crystal; system; functional; remark; r‡(O-Sr), longer of two cleaved bonds [Å]; lower bound on the imaginary frequency of the transition state [cm^-1]
hydroxylated tetragonal SrTiO3(001), SrO-terminated, with 3.3 OH bridging two Sr and 3.3 lattice OH per nm²; etch step *Ti + *OH + HF(g) + NH3(g) → *Ti-F + H2O(g) + NH3(g) (HF turning OH into H2O, with NH3 as the proton's relay, with its F going to Ti), 1.21 nm² cell; r2SCAN+rVV10; "the saddle covers only a later part of the step; the surface is metastable, as it has a lower form"; 5.01; 94